Computed values

crystal; space group; case; method; remark; result
(2×1)-reconstructed Si(100) surface with each dimer atom capped by a single H; -; "band of the rock of CH3 bonded to N (mixed with the rock of CH3 bonded to C; the lower in wavenumber of 2 such; 2 modes per cell) at the reacting site after the step Si-H* + Hf(NEtMe)4 → Si-NEtMe* + HfH(NEtMe)3, 1.2 nm² cell"; rev-vdW-DF2; the product may have lower forms; ω_harm (intensity-weighted mean) 1091 cm-1
beta-Si3N4; -; defect pair of a phosphorus-on-silicon substitution and a phosphorus-on-silicon substitution, charge 0, Cs symmetry, local vibrational mode: the 3rd highest of 4, in a phonon gap; r2SCAN meta-GGA; its lab check passed, but had no case like this; harmonic frequency 807 cm-1
α-cristobalite SiO2(101) slab bearing 4.9 single silanols (≡Si-OH) per square nanometer of surface; -; "band of the O-H stretch of hydrogen-bonded OH bonded to Si (the 3rd highest in wavenumber of 3 such; one mode per cell) at the reacting site after the step O-H* + Si(nPr)(OMe)3 → O-Si(nPr)(OMe)2* + MeOH, 1.6 nm² cell"; rev-vdW-DF2; "such values missed their lab check in r2SCAN+rVV10; the product may have lower forms"; harmonic vibrational frequency 3177 cm-1
4H-SiC; -; defect pair of interstitial carbon and a carbon antisite on the silicon site, 4H polytype, charge +2, Cs symmetry, local vibrational mode: the 3rd highest of 5; RPBE at r²SCAN's lattice; -; harmonic frequency 1148 cm-1
clean monoclinic HfO2(-111) surface; -; "band of the skeletal bend at N bonded to two C and two Hf (mixed with the rock of CH3 bonded to N; the higher in wavenumber of 2 such; one mode per cell) at the reacting site after the step SiMe3(NMe2) → SiMe3* + NMe2*, 1.3 nm² cell"; rev-vdW-DF2; "such values missed their lab check in r2SCAN+rVV10; the product may have lower forms"; harmonic vibrational frequency 528 cm-1
AlN(10-10), with one NH2 on each top Al and one H on each top N; -; "band of the Al-N stretch of NH bonded to Al and Hf (mixed with the Hf-N stretch of NH bonded to Al and Hf; wag of NH2 bonded to Al and Hf; one mode per cell) at the reacting site after the step N-H* + HfCl4 → N-HfCl3* + HCl, 0.9 nm² cell"; rev-vdW-DF2; the product may have lower forms; harmonic vibrational frequency 821 cm-1
wurtzite GaN; P6_3mc; defect pair of hydrogen in an interstitial position and a gallium vacancy defect, charge -2, Cs symmetry, local vibrational mode: the highest of 4, mainly a stretch of N-H; PBEsol at r²SCAN's lattice; -; harmonic frequency 3098 cm-1